formula & symmetry & theory & remark & result \\
\hline
CoPt2Ni2 & Imm2 & DFT (PBE) & doubtful: it includes the strain energy of another functional's geometry & formation energy 0.0 eV/atom \\
TaRhIrCo & Pmmm & DFT (PBEsol) & - & density of states within about 0.2 eV of the Fermi level 0.639 states/eV per atom; mean Fermi velocity 3.953 10⁵ m/s \\